rutile TiO2 (P42/mnm), Pd on Ti's site, charge -2, spin 1, about D2h symmetry, nucleus: Ti with 6 O at 1.86 to 2.01 Å, 2.93 Å from the atom with the most spin, mean of 2 alike by HSE06 (remark: not checked against measurements) → quadrupole coupling constant eQV_zz/h for titanium-47 26.5 MHz, EFG asymmetry parameter η 0.54